Calculated properties

monoclinic (P21/c) ZrO2 with Tb on 12.5% of the cation sites and compensating vacancies on 3.12% of the O sites, stress-free, one quasi-random Zr28Tb4O62 cell / r²SCAN+rVV10 / mean Born effective charge of Tb: 3.99 e / mean Born effective charge of Zr: 5.24 e / mean Born effective charge of O: -2.62 e
polar Pca2₁ phase of HfO2 with 18.8 cat.% Tb and compensating vacancies on 4.69% of O sites, cell and ions relaxed to zero stress, single Hf26Tb6O61 SQS cell / r²SCAN+rVV10 (remark: the polar phase is strongly distorted) / mean Born effective charge of Tb: 3.97 e / mean Born effective charge of Hf: 5.14 e / mean Born effective charge of O: -2.58 e